| Compound | Case | Theory | Remark | Binding energy of occupied level 17, counted from the highest, with levels of like energy grouped [eV] | Binding energy of occupied level 18, counted from the highest, with levels of like energy grouped [eV] | Binding energy of occupied level 19, counted from the highest, with levels of like energy grouped [eV] | Binding energy of occupied level 20, counted from the highest, with levels of like energy grouped [eV] | Binding energy of occupied level 21, counted from the highest, with levels of like energy grouped [eV] |
|---|---|---|---|---|---|---|---|---|
| gaseous Si(OEt)4 | name: tetraethoxysilane (TEOS) | G0W0@ωB97X-D3(BJ)//ωB97X-D3(BJ) | not checked against measurements | 20.4 | 21.0 | 24.1 | 30.8 | 31.8 |